OV⁰ in strained 3C-SiC with ε = (0%, 0%, −1%); r²SCAN with broken-symmetry determinants; energy of the singlet state above the triplet 0.19 eV
Ge on Ge at +2.1% strain, with As–Ga pairs; HSE06 with PBE spin-orbit shift and PBE potential alignment (remark: positive if it keeps its carrier in the second material); valence-band offset ΔEv -0.373 eV; conduction band offset (CBO) 0.373 eV